{"formula": "an adatom of Au on free-standing monolayer MoS2 (2H) under 4% biaxial tension", "xc": "dielectric-dependent range-separated hybrid r2SCAN", "preferred charge state when the Fermi level lies at the middle of the band gap [e]": 0.00, "q_max (stable charge states) [e]": 1, "lowest thermodynamically stable charge state [e]": 0.00}